DFT results

With PBEsol ΔSCF on r2SCAN+rVV10 geometries, we obtain for a Cl atom (bonded to W, and to 2 Co of the surface; one of 3 alike) of intact adsorbed WCl5 on bare Co(0001) (coverage 1.19 per nm²) (remark: not checked against measurements) a core-level Cl 2p3/2 binding-energy shift (relative to Cl bonded to H in gaseous HCl, after adding the adsorbate-free surface's work function) of -3.20 eV.
Calculations on a Cl atom (bonded to Hf) of intact adsorbed HfCl4 on pristine (101) facet of anatase TiO2 (surface concentration Γ = 0.86 nm⁻²) with r2SCAN ΔSCF on r2SCAN+rVV10 geometries (remark: not checked against measurements) yield a core-level Cl 2p3/2 binding-energy shift (relative to Cl bonded to Hf in gaseous HfCl4) of -2.69 eV, an initial-state part of the Cl 2p3/2 shift (relative to Cl bonded to Hf in gaseous HfCl4) of -1.39 eV and a final-state (screening) part of the Cl 2p3/2 shift (relative to Cl bonded to Hf in gaseous HfCl4) of -1.30 eV.
Calculations on a Cl atom (in Cl3Si; bonded to Si; one of 2 alike) of the adsorbed product of the step SiCl3* → SiCl2* + Cl* (earlier: Si2Cl6 dissociates at its bond to SiCl3; SiCl3 = trichlorosilyl) on bare wurtzite ZnO(10-10) surface (surface concentration Γ = 0.75 nm⁻²) with r2SCAN ΔSCF on r2SCAN+rVV10 geometries (remark: not checked against measurements; the product may have lower forms) yield a core-level Cl 2p3/2 binding-energy shift (relative to Cl bonded to Si in gaseous Si2Cl6) of -2.11 eV, an initial-state part of the Cl 2p3/2 shift (relative to Cl bonded to Si in gaseous Si2Cl6) of -1.00 eV and a final-state (screening) part of the Cl 2p3/2 shift (relative to Cl bonded to Si in gaseous Si2Cl6) of -1.11 eV.
With HSE06 ΔSCF on r2SCAN+rVV10 geometries, we obtain for a Cl atom (bonded to Ti, and to 2 Hf of the surface) of intact adsorbed TiCl4 on amorphous HfO2 with 6.7 F per nm² (coverage 0.84 per nm²) (remark: not checked against measurements; one small patch, and a learned potential made the glass; the surface is metastable, as it has a lower form; a bond of the surface opens) a core-level Cl 2p3/2 binding-energy shift (relative to Cl bonded to Ti in gaseous TiCl4) of -1.35 eV.